{"formula": "β-ZrF4(100) with one added ZrF4 unit", "case": "reaction Zr(C2H5)2* + 2 F* → ZrF2(C2H5)2(g) at the added Zr atom (originally bonded to 6 F), 1.54 nm² cell", "xc": "HSE06-D3(BJ)//r²SCAN+rVV10", "remark": "not checked against measurements", "desorption energy of the etch product [eV]": 2.27}
{"formula": "an isolated pair of neutral N and Sr atoms", "case": "lowest electronic state found, head-on collision, by centre-of-mass energy", "xc": "scalar-relativistic MP2", "remark": "not checked against measurements", "distance of closest approach (at 1 eV) [Å]": 1.599, "distance of closest approach (at 3 eV) [Å]": 1.479, "distance of closest approach (at 10 eV) [Å]": 1.276, "distance of closest approach (at 100 eV) [Å]": 0.837, "distance of closest approach (at 300 eV) [Å]": 0.625, "distance of closest approach (at 1000 eV) [Å]": 0.4112}
{"formula": "diamond cubic Si", "sg": "Fd-3m", "case": "interstitial Ti, charge +1, spin 3/2, about Td symmetry, nucleus: Si with 4 Si at 2.33 to 2.36 Å, 4.8 Å from the atom with the most spin, mean of 4 alike", "xc": "DD-PBE0 on HSE06 geometries", "net spin on the atom (in its Voronoi cell) [electrons]": 0.013}
{"formula": "AlN (aluminum nitride)", "case": "B at the Al position paired with interstitial N (B_Al–N_i), most favourable atomic arrangement for each defect charge", "xc": "DD-r²SCAN", "remark": "the spin is unsure; not checked against measurements", "transition level above valence band (+1/0) [eV]": 2.14, "pressure coefficient of the transition level's height above the valence band (+1/0) [meV/GPa]": -7, "pressure coefficient of the transition level's depth below the conduction band (+1/0) [meV/GPa]": 51}
{"formula": "hydroxylated β-Ga2O3(010) (terminal OH: 5.8 nm⁻², bridging OH: 5.8 nm⁻²) after 8.7 OH → Br substitutions per nm²", "case": "surface area of 1.37 nm² per cell", "xc": "r²SCAN+rVV10", "remark": "a rebuilt layer, which a real surface needn't reach", "highest occupied level of the slab's upper half (relative to vacuum) [eV]": -7.56, "lowest unoccupied level of the slab's upper half (relative to vacuum) [eV]": -5.24}
{"formula": "splitting of a free GaBr2 molecule into neutral GaBr and Br fragments", "xc": "PBE0-D3(BJ)//ωB97X-D3(BJ)", "remark": "not checked against measurements", "bond dissociation energy at 0 K [eV]": 1.66}
{"formula": "clean W(110) surface", "case": "reaction MoCl5 → MoCl4* + Cl* at a full inhibitor layer of 2,2,6,6-tetramethyl-3,5-heptanedione (enol) (bound by Hthd → C11H19O2* + ½ H2; 1.3 per nm²), less one molecule per cell,, 10 Pa gas pressure, 1.48 nm² cell", "xc": "transition-state theory on optB88-vdW//r²SCAN+rVV10", "remark": "not checked against measurements; an unconfirmed saddle; other bonds change too; with estimated vibrations", "log10 of the reverse rate constant in s⁻¹ (400 °C)": 7.2}
{"formula": "non-crystalline In–Ga–Zn oxide with [In]:[Ga]:[Zn] = 1:2:1", "case": "Ga atom (with a share of the trapped electrons; neighbours O at 1.86, 1.90 and 1.91 Å; nearest metal In at 2.60 Å; 3.02 Å from the defect) at an O vacancy holding one H (charge -1; as H on metal; the missing O was bonded to 1 In, 1 Ga and 1 Zn; nearest metals Ga at 1.7 Å, In at 2.1 Å, Zn at 2.5 Å, Ga at 2.9 Å and Ga at 3.1 Å)", "xc": "DFT-r2SCAN", "remark": "a learned potential made the glass; it may ionize in a larger cell; metals trap two of the electrons, and in HSE06 such forms are almost never as stable as charge +1", "gain of s electrons in the atom's sphere (relative to the same atom without the defect)": 0.10}
{"formula": "4H-silicon carbide", "case": "Mn at the Si position (MnSi), 4H polytype, charge 0, spin 3/2, on the hexagonal site of Si, about C3v symmetry, nucleus: Si with 4 C at 1.85 to 1.89 Å, 3.09 Å from the atom with the most spin, mean of 3 alike", "xc": "DFT-HSE06", "remark": "may be spin-contaminated; the isotropic part lacks core polarization", "isotropic ²⁹Si hyperfine coupling a [MHz]": -3.07, "axial ²⁹Si hyperfine coupling b (A∥ = a + 2b) [MHz]": -0.53}
{"formula": "Sn4Ir", "sg": "Ccce, No. 68", "case": "DFT-r2SCAN optimised structure, c0 < a0 < b0", "xc": "r²SCAN with spin–orbit coupling", "mean Fermi velocity [×10⁵ m/s]": 6.78}
{"formula": "a-SiO2 (4.1 OH/nm²)", "case": "reaction Ru(PhEt)(Et-chd) → Ru(PhEt)* + Et-chd (Ru(PhEt)(Et-chd) = (1-ethyl-1,4-cyclohexadiene)(ethylbenzene)ruthenium) at a full inhibitor layer of (dimethylamino)trimethylsilane (bound by SiMe3(NMe2) + H* → SiC3H9* + C2H7N; 2.8 per nm²), A = 1.45 nm² per cell", "xc": "rev-vdW-DF2//r²SCAN+rVV10", "remark": "not checked against measurements; one patch of a glass that a learned potential made; other bonds change too; the slab has a lower form", "reaction energy (from the separated reactants to the separated products) [eV]": 1.81}
{"formula": "(-111)-oriented monoclinic HfO2 after surface hydroxylation (2.3 × 10¹⁴ terminal and 2.3 × 10¹⁴ bridging OH groups/cm²)", "case": "intact adsorbed ZnEt2, surface coverage 0.76 nm⁻²", "xc": "r²SCAN on r²SCAN+rVV10 geometries", "shift of the vacuum level by the adsorbate (relative to the adsorbate-free surface) [eV]": -0.18}